When HfTiVN3 (P3m1, #156) (+1.6% biaxial strain in the (0001) plane, other dimensions held) is calculated with PET-OMat-S (machine-learned potential) (remark: without LO-TO splitting), the highest-frequency Γ mode without LO–TO splitting is 537 cm⁻¹.
We ran mBEEF on CuSn2 (Fm-3m, #225) (remark: doubtful) and found that its density of states within about 0.2 eV of the Fermi energy is 0.476 states/eV per atom and its mean Fermi velocity ⟨v_F⟩ is 11.07 10⁵ m/s.